At the LDA level, tetragonal BaRhIrSn2 in P4/nmm (remark: doubtful: it includes the strain energy of another functional's geometry) shows a formation enthalpy of -0.54 eV atom⁻¹.
According to HISS, a (001)-oriented slab of HfZr2Rh3 (roughly 15 angstroms thick, using the ordered phase's crystallographic axes) has a near-Fermi-level density of states (DOS, window half-width ≈ 0.2 eV) of 0.322 states/eV per atom.
At the r2SCAN+SOC level, Sc2Cu4Al5Ga in Cmmm shows a near-Fermi-level density of states (DOS, window half-width ≈ 0.4 eV) of 0.278 states/eV per atom and a ScCu2Al3–ScCu2Ga3 mixing energy (P6/mmm endmembers as reference) of -7.338 meV atom⁻¹.
At the PBEsol level, trigonal Na2LiCoH6 in P-3m1 shows a formation enthalpy of -0.33 eV atom⁻¹.
According to HSE12, the rhombohedral PtNi2Si3(11-20) surface in R3m (3.7 Å thick) (remark: doubtful: the cells may differ in a second way, such as a distortion that only some of them made, so their differences needn't come from the stated change) has an E_vac − EF of 4.97 eV.
According to PBEsol, the (110) surface of half-Heusler TiIrAs in F-43m (4.2 Å film) has an electron affinity of 4.03 eV.
According to PBEsol, hexagonal SrAl2As2 in P6_3/mmc has a minimum optical phonon frequency ω_min at the Γ point (imaginary modes negative) of 43.60 cm^-1.
According to WC, the hexagonal Y2SnC(10-10) surface in P6_3/mmc (12.4 Å thick) (remark: doubtful: it includes the strain energy of another functional's geometry) has a surface energy per unit area of 1.57 J m-2.
At the r2SCAN+rVV10 level, Sn substituting for W in SrWO4 in C2/c (1 in 4) shows a calculated widest DOS gap near the Fermi level EF of 3.516 eV and a calculated energy of the lowest unoccupied state relative to the highest occupied state of 0.738 eV.
According to r²SCAN, a neutral Ru vacancy in Mo2CrRuN4 in P3m1 (32-atom cell) has an average displacement of first-nearest-neighbor atoms away from the defect site of 0.006 Å and a maximum host-atom displacement of 0.147 Å.
At the PBEsol level, the orthorhombic RbLiO(100) surface in Pnma (9.7 Å thick) shows a VBM depth below vacuum of 2.44 eV.
According to SevenNet-0 (machine-learned potential), monoclinic Sc2PdZn6 in C2/m (remark: doubtful: it relaxed to a cell whose proportions differ from the given one's by over 8%) has a B0 of 82 GPa.
According to PBEsol+D3(BJ), tetragonal InGaSbAlAs4 in I-4 (remark: doubtful: it includes the strain energy of another functional's geometry) has an InGa2AlAs4–InSb2AlAs4 mixing energy (I-4 endmembers as reference) of 39.28 meV atom⁻¹.
According to r²SCAN, a Si_As center in monoclinic Cd2Ge2P3As in C2 (1 in every 4 substituted) has a net spin magnetization integrated over the cell of 0.998 Bohr magnetons and a maximum site-projected spin moment of 0.178 Bohr magnetons.
At the PBEsol level, a V_Sn^0 center (site 2 of 6) in monoclinic Sn6GeSi5 in Pm (calculated in a cell of 24 atoms) shows a near-Fermi-level density of states (DOS, window half-width ≈ 0.4 eV) of 0.261 states/eV per atom.
According to LDA, a Cu_Zn center in orthorhombic Cd2Zn2S3Se in Fmm2 (10% Cu doping) (remark: doubtful: the moment doesn't fit the electron count, so bands are partly filled on this k-mesh) has a net spin magnetization integrated over the cell of 0.726 Bohr magnetons and a maximum site-projected spin moment of 0.225 Bohr magnetons.